DFT results

Al2O3(0001) (α phase, clean surface), surface O atom (bonded to 2 Al, and to Si of the adsorbate; 0.5 Å above the adsorbate-free surface's top heavy atom) beside reacted SiMe2(NMe2)2 (split into C4H12NSi (on Al and O) and C2H6N (on Al)), coverage = 0.73/nm2 | r2SCAN on r2SCAN+rVV10 geometries (remark: other products may be lower) | atoms-in-molecules (AIM) charge on O in the ground state -1.66 e | final-state partial charge on O from Bader analysis, including the charge of the core hole -0.96 e
uncovered (111) face of iridium, C atom (in C5H5; bonded to H and 2 C, and to Ir of the surface; C-C 1.43 to 1.49 Å, C-surface Ir 2.18 Å; one of 4 alike) of the adsorbed product of the step RuCp2 → Ru(C5H5)* + C5H5*, coverage = 0.98/nm2 | r2SCAN ΔSCF on r2SCAN+rVV10 geometries (remark: not checked against measurements; the product may have lower forms) | chemical shift of the carbon 1s binding energy relative to C with one H, 2 C and one Ru as neighbours in ruthenocene vapour, with the surface's pre-adsorption work function added -0.21 eV | initial-state part of the C 1s shift (relative to C bonded to H, 2 C and Ru in gaseous RuCp2, after adding the adsorbate-free surface's work function) 2.23 eV | final-state (screening) part of the C 1s shift (relative to C bonded to H, 2 C and Ru in gaseous RuCp2, after adding the adsorbate-free surface's work function) -2.44 eV
the reaction CH3CCHC(CH3)O* → CH3CCHCCH3* + O* on Al/Ir-terminated IrAl(110) | RPBE//rev-vdW-DF2 | Ea from the adsorbed reactant 0.62 eV
gaseous B(OMe)2, name: dimethoxoboron | PBE0-D3(BJ)//ωB97X-D3(BJ) (remark: not checked against measurements) | vertical ionization energy 7.97 eV | adiabatic ionization potential 6.11 eV | EA_vert 0.03 eV | electron affinity E(optimized neutral) − E(optimized anion) 0.31 eV | anion VDE 0.66 eV